When GaPb intermetallic (C2/m) (on the lattice of AlPb) is calculated with DFT (PBEsol), the mean nearest-neighbour (NN) spacing is 2.975 Å and the average of the 11 shortest interatomic distances from the Ga site is 3.159 Å.
We ran PBE+D3(BJ) on gray selenium (remark: doubtful: it relaxed to a cell whose proportions differ from the given one's by over 8%) and found that its frequency of the lowest Γ-point optical mode (negative values denote imaginary frequencies) is 125.6 cm-1.
When La2GaAlO6 (R-3) is calculated with WC (remark: doubtful), the harmonic average of the effective mass of holes over crystal directions is 1.637 m_0.
We ran PET-OMAD-S+D3(BJ) (machine-learned potential) on As₂Te₂ClI (P3m1) and found that its heat of formation is -0.32 eV/atom.
We ran PET-OMat-S (machine-learned potential) on ZrTiSi2 (Pmmm) (at 4 GPa) and found that its V/N is 15.9 A^3/atom.
We ran DFT (PBEsol) on tin germanide (SnGe) (P6₃mc) (at 1 GPa) and found that its total density of states (TDOS) at EF is 0.024 states/eV per atom.
When wurtzite GaN (P63mc) is calculated with r2SCAN+D3(BJ)-ATM, the frequency of the lowest Γ-point optical mode (negative values denote imaginary frequencies) is 142.3 cm-1, the ε∞ (isotropic average) is 5.396 and the n∞ (orientational average) is 2.323. In the lab, GaN (P63mc) shows an electronic permittivity of 5.35 (hexagonal, 298 K) and a refractive index of 2.6 (wurtzite, at 360 nm, near band-gap wavelength).
We ran DFT (r2SCAN) on LaScCO (R3m) (remark: doubtful: the gap is so narrow that the bands may be crossed or inverted) and found that its calculated direct gap Eg,dir is 0.193 eV.